{"formula": "FeB", "case": "(010)-oriented slab, with a thickness of about 7 Å", "xc": "GGA-PBE", "cell length a [Å]": 3.991, "lattice constant b [Å]": 5.403, "average nearest-neighbor distance [Å]": 1.932, "thickness between the outermost atoms [Å]": 5.819}
{"formula": "PtSe2", "case": "2D sheet", "xc": "GGA-PBEsol", "cell length a [Å]": 3.701, "average nearest-neighbor distance [Å]": 2.499, "thickness between the outermost atoms [Å]": 2.592, "average distance from Se to its 3 nearest neighbors [Å]": 2.499}
{"formula": "In3GaAl2Sb6", "sg": "Cm", "case": "Cd substituting for In (site 2 of 3), 16.7% Cd", "xc": "GGA-PBEsol", "cell length a [Å]": 14.95, "lattice constant b [Å]": 4.436, "c [Å]": 12.68, "mean distance between the dopant and its 4 nearest neighbours [Å]": 2.759, "relative change in volume per atom [%]": -0.676}
{"formula": "GaAl3B2As6", "sg": "Cm", "xc": "GGA-PBE", "cell length a [Å]": 12.82, "lattice constant b [Å]": 3.826, "c [Å]": 10.97}
{"formula": "Ni3S4", "sg": "Fd-3m", "case": "Ga substituting for Ni (Ga(Ni)) (6-fold site), 8.33% Ga substitution", "xc": "GGA-PBE", "cell length a [Å]": 9.520, "mean distance between the dopant and its 6 nearest neighbours [Å]": 2.409, "relative change in volume per atom [%]": 2.012}
{"formula": "CoF2", "sg": "P42/mnm", "case": "Fe substituting for Co, 1 in 8", "xc": "GGA-PBE", "cell length a [Å]": 4.738, "c [Å]": 3.230, "mean distance between the dopant and its 6 nearest neighbours [Å]": 2.069, "relative change in volume per atom [%]": 0.447}
{"formula": "AuNiSn", "case": "(001) film, about 12 Å thick", "xc": "GGA-PBEsol", "cell length a [Å]": 4.032, "average nearest-neighbor distance [Å]": 2.651, "thickness between the outermost atoms [Å]": 9.908}
{"formula": "HfSiO4", "sg": "I41/amd", "case": "Nb substituting for Hf, 12.5% Nb", "xc": "GGA-PBE", "cell length a [Å]": 6.626, "c [Å]": 5.992, "mean distance between the dopant and its 8 nearest neighbours [Å]": 2.184, "relative change in volume per atom [%]": -0.082}
{"formula": "ordered W0.5Mo0.5N", "sg": "P-3m1", "xc": "GGA-PBEsol", "cell length a [Å]": 2.826, "c [Å]": 5.699, "theoretical density [g/cm^3]": 12.96, "average nearest-neighbor distance [Å]": 2.164, "shortest nearest-neighbor distance [Å]": 2.161}
{"formula": "Cd3ZnSe4", "sg": "Pc", "xc": "r²SCAN", "cell length a [Å]": 6.964, "lattice constant b [Å]": 8.524, "c [Å]": 7.344, "theoretical density [g/cm^3]": 5.474, "average nearest-neighbor distance [Å]": 2.555, "lattice angle β of the conventional cell [°]": 90.02}
{"formula": "ordered Sn0.5Ge0.5", "sg": "R-3m", "xc": "GGA-PBEsol", "cell length a [Å]": 4.308, "c [Å]": 21.49}
{"formula": "MgAg2Al", "sg": "Fm-3m", "xc": "GGA-PBE", "cell length a [Å]": 6.519}
{"formula": "MnFe3", "sg": "Cmmm", "xc": "GGA-PBEsol", "cell length a [Å]": 2.767, "lattice constant b [Å]": 3.925, "c [Å]": 7.925, "theoretical density [g/cm^3]": 8.586, "average nearest-neighbor distance [Å]": 2.401, "shortest nearest-neighbor distance [Å]": 2.401}
{"formula": "CuAu-ordered In0.5Ga0.5P", "xc": "GGA-PBE", "cell length a [Å]": 4.041, "c [Å]": 5.766}
{"formula": "Au2AgSn", "sg": "P-6m2", "case": "Al substituting for Sn (Al(Sn)), 1 out of 8", "xc": "LDA", "cell length a [Å]": 4.124, "c [Å]": 5.516, "mean distance between the dopant and its 6 nearest neighbours [Å]": 2.620, "relative change in volume per atom [%]": -1.254}
{"formula": "In3GaTeSe3", "sg": "P3m1", "xc": "PBE+D3(BJ)", "cell length a [Å]": 4.047, "c [Å]": 16.62}